Computed values

crystal, symmetry, case, functional, remark, result
tetragonal CuCrV₂, P4/mmm, -, PET-OMat-S (machine-learned potential), -, incompressibility 191 GPa
beta-oxygen, R3̄m, "+2% biaxial strain parallel to (0001), zero out-of-plane strain", TM, doubtful, harmonic average of the effective mass of holes over crystal directions 4.851 m_0